Calculated properties

Ti2Au in I4/mmm, (001) surface, 22.3 Å film by DFT (PBEsol) -> surface energy 2.91 J/m2
Ga₅Al₇ in C2/m, no. 12, (100)-oriented surface, 19.7 Å thick film by r2SCAN+D4+SOC (remark: doubtful: it includes the strain energy of another functional's geometry) -> surface energy 0.86 J/m2